Simulation summary

amorphous Ge11Sb9Si5Se75; r²SCAN+rVV10 (remark: a learned potential made the glass); mass density ρm 4.281 g/cm^3; Young's modulus E 13.8 GPa; average CN 2.42; mean bond length ⟨d⟩ 2.419 angstrom; energy of formation -0.142 eV per atom
amorphous Fe46B31Co13Hf10; r²SCAN (remark: a learned potential made the glass); mass density ρm 8.586 g/cm^3; average CN 11.8; mean bond length ⟨d⟩ 2.450 angstrom; energy of formation -0.102 eV per atom
a-Ag21S25Se54; r²SCAN+rVV10 (remark: a learned potential made the glass); mass density ρm 4.943 g/cm^3; Young's modulus E 24.9 GPa; average CN 3.18; mean bond length ⟨d⟩ 2.515 angstrom; energy of formation 0.0722 eV per atom
a-Ga0.71Sn0.29O1.645; r²SCAN (remark: a learned potential made the glass); static relative permittivity εr 12.6
a-Zn0.79Ga0.21O1.105; r²SCAN (remark: a learned potential made the glass); static relative permittivity εr 12.2
a-Zn0.42Sn0.31Ga0.22In0.05O1.445; r²SCAN with HSE06's shift (remark: a learned potential made the glass); RI at 633 nm 2.048
Fe60Nb10P24Si6 metallic glass; r²SCAN (remark: a learned potential made the glass); mass density ρm 6.934 g/cm^3; average CN 11.7; mean bond length ⟨d⟩ 2.591 angstrom; energy of formation -0.228 eV per atom
a-Te0.9Sb0.1; r²SCAN+rVV10 (remark: a learned potential made the glass); Young's modulus E 20.1 GPa; energy of formation 0.0925 eV per atom
a-SiBAlOxNy (Si:B:Al = 49:37:14, O:N = 52:48); r²SCAN with HSE06's shift (remark: a learned potential made the glass); theoretical Tauc gap energy ET 5.01 eV; RI at 633 nm 1.753
a-Si0.65B0.2Mg0.15O1.75; r²SCAN+rVV10 (remark: a learned potential made the glass); mass density ρm 2.267 g/cm^3; Young's modulus E 57.1 GPa; avg. CN of cations 3.85; mean bond length ⟨d⟩ 1.645 angstrom; energy of formation -2.87 eV per atom
amorphous Si31Zr24Al23Ti22 oxide; r²SCAN (remark: a learned potential made the glass); static relative permittivity εr 10.7
a-In0.88Ga0.06Si0.06O1.53; r²SCAN+rVV10 (remark: a learned potential made the glass); mass density ρm 6.536 g/cm^3; Young's modulus E 107 GPa; avg. CN of cations 5.52; mean bond length ⟨d⟩ 2.127 angstrom; energy of formation -1.87 eV per atom
a-AlMgBOxNy (Al:Mg:B = 66:29:5, O:N = 92:8); r²SCAN (remark: a learned potential made the glass); static relative permittivity εr 9.60
amorphous Ta70Al30 oxide; r²SCAN with HSE06's shift (remark: a learned potential made the glass); theoretical Tauc gap energy ET 4.84 eV; RI at 633 nm 1.957
amorphous (In2O3)0.389(ZnO)0.5(MgO)0.111; r²SCAN (remark: a learned potential made the glass); static relative permittivity εr 14.0
a-As16Ge25Te59; a learned potential; ρ_mass 5.211 g/cm^3; number density n 29.77 atoms/nm³; mean coordination number (MCN) 2.752